Simulation summary

Task: estimate the PBE result for Ag₂AuSn (space group Pm) (constrained to the Ag₂CuSn lattice).
Answer: density of states N(E) averaged over approximately E_F ± 0.2 eV 0.282 states/eV per atom